DFT results

α-quartz SiO₂, vacancy–sulfur complex (Va_Si–S_O), charge -1, spin 1/2, about C1 symmetry, nucleus: S with 1 O at 1.63 Å and 1 Si at 2.26 Å, part of the defect and with the most spin by HSE06 hybrid DFT (remark: this charge is never the stable one; the isotropic part lacks core polarization) → smallest-magnitude principal value of the ³³S hyperfine tensor 7.37 MHz, intermediate-magnitude principal value of the ³³S hyperfine tensor 12.1 MHz, ³³S A-tensor eigenvalue with the largest absolute value 204 MHz
InP, vacancy–sulfur complex (Va_P–S_P), charge +1, spin 1/2, about C1 symmetry, nucleus: S with 3 In at 2.58 to 2.61 Å, part of the defect, 6.27 Å from the atom with the most spin by HSE06 hybrid DFT (remark: this charge is never the stable one; the isotropic part lacks core polarization) → smallest-magnitude principal value of the ³³S hyperfine tensor 23.6 MHz, intermediate-magnitude principal value of the ³³S hyperfine tensor 23.9 MHz, ³³S A-tensor eigenvalue with the largest absolute value 26.9 MHz